{"formula": "Lu5Tl3", "sg": "P63/mcm", "xc": "r2SCAN meta-GGA", "CIE L*": 79, "CIELAB a* (+ red, − green)": -6, "CIELAB b*": 8, "CIELAB chroma C*": 10}
{"formula": "Ni₆VTi", "sg": "P-6m2, hexagonal", "xc": "r2SCAN meta-GGA", "CIE L*": 84, "CIELAB a* (+ red, − green)": 1, "CIELAB b*": -2, "CIELAB chroma C*": 3}
{"formula": "TaNbGaB", "sg": "P-3m1", "xc": "r2SCAN meta-GGA", "CIE L*": 74, "CIELAB a* (+ red, − green)": 2, "CIELAB b*": 1, "CIELAB chroma C*": 2}
{"formula": "GaAu₂Mg₈", "sg": "C2/m, monoclinic", "xc": "r2SCAN meta-GGA", "CIE L*": 90, "CIELAB a* (+ red, − green)": 1, "CIELAB b*": 2, "CIELAB chroma C*": 2}